When Pb3HgSe3Te in R3m is calculated with DFT (PBEsol), the ΔH$_{f}$ is -0.4 eV per atom.

When lead zinc sulfide (Pb$_{4}$ZnS$_{5}$) in I-4m2 is calculated with SevenNet-0 (machine-learned potential), the ΔH$_{f}$ is -0.5 eV per atom.

We ran DFT (PBEsol) on Al$_{3}$P$_{2}$Sb in P-4m2 and found that its ΔH$_{f}$ is -0.4 eV per atom.

When LiZnAsO$_{4}$ in I-4 is calculated with HSE06 hybrid DFT, the ΔH$_{f}$ is -1.7 eV per atom.

When ordered Cs$_{0.6}$Li$_{0.4}$I in Imm2 is calculated with LAK (remark: doubtful: it includes the strain energy of another functional's geometry), the ΔH$_{f}$ is -1.7 eV per atom.

We ran DFT (PBEsol) on LiScRhAs in F-43m and found that its ΔH$_{f}$ is -0.9 eV per atom.

We ran PET-OMAD-S (machine-learned potential) on B4NPAs2 in P-4m2 and found that its ΔH$_{f}$ is 0.0 eV per atom.

We ran optB88-vdW on the Hf-Fe-Ni compound Hf$_{8}$Fe$_{3}$Ni in P422 and found that its ΔH$_{f}$ is -0.3 eV per atom.